TaNi14Zn (space group P4/mmm), neutral Ta-on-Ni antisite (site 2 of 5), 32-atom cell by PBEsol+DMFT -> largest screened d-shell local moment in the paramagnetic phase 0.362 Bohr magnetons, largest instantaneous d-shell moment m_inst 1.050 Bohr magnetons
MnSe (space group R-3m, No. 166), neutral Se monovacancy (site 1 of 2), supercell size: 24 atoms by PBEsol+DMFT (remark: not the ground state) -> largest screened d-shell local moment in the paramagnetic phase 4.207 Bohr magnetons, largest instantaneous d-shell moment m_inst 4.274 Bohr magnetons
Cr2La2CSi2 (space group I4/mmm, No. 139) by PBEsol+DMFT -> largest screened d-shell local moment in the paramagnetic phase 0.539 Bohr magnetons, largest instantaneous d-shell moment m_inst 1.969 Bohr magnetons, quasiparticle mass enhancement 1.342
VNb2Ti (space group F-43m, No. 216), (110) face, 4.5 Å thick layer by PBEsol+DMFT -> largest screened d-shell local moment in the paramagnetic phase 1.116 Bohr magnetons, largest instantaneous d-shell moment m_inst 2.223 Bohr magnetons, quasiparticle mass enhancement 1.552
ZnFe4Ta (space group F-43m, No. 216), neutral Zn monovacancy, supercell size: 24 atoms by PBEsol+DMFT -> largest screened d-shell local moment in the paramagnetic phase 1.066 Bohr magnetons, largest instantaneous d-shell moment m_inst 2.024 Bohr magnetons
tetragonal spinel GeCu2O4 by PBEsol+DMFT (remark: not the ground state) -> largest screened d-shell local moment in the paramagnetic phase 0.859 Bohr magnetons, largest instantaneous d-shell moment m_inst 0.940 Bohr magnetons
CaRhP (space group P213) by PBEsol+DMFT -> largest screened d-shell local moment in the paramagnetic phase 0.010 Bohr magnetons, largest instantaneous d-shell moment m_inst 1.095 Bohr magnetons, quasiparticle mass enhancement 1.044
WRhPt (space group Imm2) by PBEsol+DMFT -> largest screened d-shell local moment in the paramagnetic phase 0.000 Bohr magnetons, largest instantaneous d-shell moment m_inst 1.254 Bohr magnetons, quasiparticle mass enhancement 1.048